Calculated properties

| crystal | space group | system | functional | remark | result |
|---|---|---|---|---|---|
| Pd6Cu2Ge(10-10) surface | P-62m | 12.5 Å slab | MACE-MPA-0 (machine-learned potential) | - | surface energy 1.34 J/m² |
| CaLi4As2 | C2/m | - | DFT (PBEsol) | - | volume 17.8 Å³ per atom |
| RhTeBr | P3m1 | - | PBE0 | - | theoretical widest gap near the Fermi level 2.139 eV; theoretical gap between filled and empty levels 2.139 eV |
| Ca2Ir2InSn3(010) surface | Cm | 10.8 Å slab | DFT (r2SCAN) | - | mean distance to the nearest neighbour 2.755 Å; distance between the film's outermost nuclei 8.997 Å; shortest distance between two atoms 2.626 Å |
| Sc5Rh2Au | Fmmm | neutral Sc-site vacancy (9-fold site), 32-atom supercell | r2SCAN+SOC | - | density of states within about 0.4 eV of the Fermi level 0.813 states/eV per atom |
| Ga2BAs2Sb | Imm2 | - | DFT (PBEsol) | - | volume 20.9 Å³ per atom |
| BaYCuSe3 | P21/m | (010) surface, 8.2 Å film | HISS | doubtful: it includes the strain energy of another functional's geometry | surface energy 0.66 J/m² |
| Au2PdSn(100) surface | I-4m2 | 8.2 Å slab | DFT (PBEsol) | - | surface energy 1.08 J/m² |